Computed values

| compound | symmetry | theory | remark | result |
|---|---|---|---|---|
| Sr-Mg-Au compound Sr2MgAu2 | C2/m, no. 12 | DFT-r2SCAN | - | elastic constant C44 19.5 GPa; elastic constant C55 20.1 GPa; elastic constant C66 24.6 GPa; elastic constant C15 -3.5 GPa; elastic constant C25 -0.2 GPa; elastic constant C35 -5.1 GPa |
| ZnIn2SeS3 | P1 | r²SCAN+rVV10 | - | elastic constant C24 -2.7 GPa; elastic constant C25 0.3 GPa; elastic constant C26 2.2 GPa; elastic constant C34 -2.8 GPa; elastic constant C35 -2.9 GPa; elastic constant C36 1.0 GPa |
| KAl2Br7 (potassium aluminum bromide) | P2_1/c, no. 14 | r²SCAN+rVV10 | - | elastic constant C44 5.1 GPa; elastic constant C55 4.9 GPa; elastic constant C66 3.4 GPa; elastic constant C15 1.5 GPa; elastic constant C25 -1.9 GPa; elastic constant C35 2.6 GPa |
| Ni8GeAs2 | C2/m, no. 12 | DFT-r2SCAN | - | elastic constant C44 66.9 GPa; elastic constant C55 25.0 GPa; elastic constant C66 61.8 GPa; elastic constant C15 -19.9 GPa; elastic constant C25 28.1 GPa; elastic constant C35 7.7 GPa |
| KDy2Cl7 | P21/c | r²SCAN+rVV10 | - | elastic constant C44 5.6 GPa; elastic constant C55 1.5 GPa; elastic constant C66 11.5 GPa; elastic constant C15 -0.1 GPa; elastic constant C25 -0.6 GPa; elastic constant C35 -2.3 GPa |
| Mg2NbB6 | P6/mmm | DFT-r2SCAN | - | elastic constant C11 531 GPa; elastic constant C12 75.4 GPa; elastic constant C13 51.2 GPa; elastic constant C33 401 GPa; elastic constant C44 155 GPa |
| La2PdScO6 (lanthanum palladium scandium oxide) | C2/m, no. 12 | DFT-r2SCAN | - | elastic constant C46 -20.5 GPa |
| Y-Cu-Ag compound YCuAg2 | Cmcm, no. 63 | DFT-r2SCAN | - | elastic constant C44 30.0 GPa; elastic constant C55 44.5 GPa; elastic constant C66 42.0 GPa |
| C20H22Br2N2O2 | P-1 | r²SCAN+rVV10 | - | elastic constant C24 -3.3 GPa; elastic constant C25 1.8 GPa; elastic constant C26 -3.9 GPa; elastic constant C34 -1.4 GPa; elastic constant C35 2.4 GPa; elastic constant C36 -2.4 GPa |
| C2H7N3O3 | Pna2_1, no. 33 | r²SCAN+rVV10 | - | elastic constant C44 7.5 GPa; elastic constant C55 22.4 GPa; elastic constant C66 11.1 GPa |
| C4H10K2O12P4Zn2 | P-1, no. 2 | r²SCAN+rVV10 | - | elastic constant C45 -1.5 GPa; elastic constant C46 -0.6 GPa; elastic constant C56 0.1 GPa |
| Sc4TiN5 (scandium titanium nitride) | I4/mmm, no. 139 | DFT-r2SCAN | - | elastic constant C11 462 GPa; elastic constant C12 101 GPa; elastic constant C13 112 GPa; elastic constant C33 454 GPa; elastic constant C44 184 GPa; elastic constant C66 169 GPa |
| Bi3B6O14 | P1, no. 1 | DFT-r2SCAN | - | elastic constant C44 43.3 GPa; elastic constant C55 53.0 GPa; elastic constant C66 52.5 GPa; elastic constant C14 4.2 GPa; elastic constant C15 -14.0 GPa; elastic constant C16 -14.6 GPa |
| Y2TiS5 (yttrium titanium sulfide) | Pnma, no. 62 | DFT-r2SCAN | - | elastic constant C44 56.8 GPa; elastic constant C55 42.3 GPa; elastic constant C66 55.1 GPa |
| BaPd2Sn2 | C2/m | DFT-r2SCAN | elastically unstable | elastic constant C46 13.9 GPa |
| Zn2GeF8 | C2/m | DFT-r2SCAN | - | elastic constant C44 25.2 GPa; elastic constant C55 14.7 GPa; elastic constant C66 18.9 GPa; elastic constant C15 -15.0 GPa; elastic constant C25 -1.8 GPa; elastic constant C35 -1.9 GPa |
| TlAcO3 (thallium actinium oxide) | P2_1/m, no. 11 | DFT-r2SCAN | - | elastic constant C44 42.3 GPa; elastic constant C55 20.0 GPa; elastic constant C66 34.6 GPa; elastic constant C15 -3.0 GPa; elastic constant C25 -6.3 GPa; elastic constant C35 -6.1 GPa |
| Fe2(O2)F5 | Imma | r²SCAN+U | - | elastic constant C11 150 GPa; elastic constant C12 59.4 GPa; elastic constant C13 13.8 GPa; elastic constant C22 135 GPa; elastic constant C23 21.9 GPa; elastic constant C33 17.1 GPa |
| C14H15NO2 | P-1, no. 2 | r²SCAN+rVV10 | - | elastic constant C45 -0.2 GPa; elastic constant C46 -0.7 GPa; elastic constant C56 0.3 GPa |
| Ag2MgSiSe3S | Cm, no. 8 | DFT-r2SCAN | - | elastic constant C46 -0.2 GPa |
| MgHgSe2 (magnesium mercury selenide) | P3m1, no. 156 | r²SCAN+rVV10 | - | elastic constant C11 71.7 GPa; elastic constant C12 45.6 GPa; elastic constant C13 36.8 GPa; elastic constant C33 80.6 GPa; elastic constant C44 11.8 GPa; elastic constant C14 0.3 GPa |
| Mn2Ga2Se5 (manganese gallium selenide) | P-3m1, no. 164 | r²SCAN+rVV10 | - | elastic constant C11 95.9 GPa; elastic constant C12 37.4 GPa; elastic constant C13 17.5 GPa; elastic constant C33 57.2 GPa; elastic constant C44 14.1 GPa; elastic constant C14 1.2 GPa |
| Ti3MnB4 (titanium manganese boride) | Pmmm, no. 47 | DFT-r2SCAN | - | elastic constant C11 584 GPa; elastic constant C12 120 GPa; elastic constant C13 64.7 GPa; elastic constant C22 375 GPa; elastic constant C23 67.3 GPa; elastic constant C33 542 GPa |
| Cr-Ni-Pd-Pt compound CrNiPdPt | I-4m2, no. 119 | DFT-r2SCAN | - | elastic constant C11 272 GPa; elastic constant C12 139 GPa; elastic constant C13 153 GPa; elastic constant C33 259 GPa; elastic constant C44 122 GPa; elastic constant C66 118 GPa |